Simulation summary

We ran DFT-HSE06 on Cu$_2$Pd$_7$ (P$\bar{3}$1m, #162) and found that its bulk modulus is 165 GPa.
When FePtPdNi (I-4m2) is calculated with DFT-PBEsol, the bulk modulus is 224 GPa.
We ran PET-OMat-S (machine-learned potential) on Ni$_2$VTa$_5$ (P$\bar{4}$m2, #115) and found that its bulk modulus is 192 GPa.
We ran PET-OMat-S (machine-learned potential) on Sc$_5$Si$_2$Te$_2$ (Cmce, #64) and found that its bulk modulus is 70 GPa.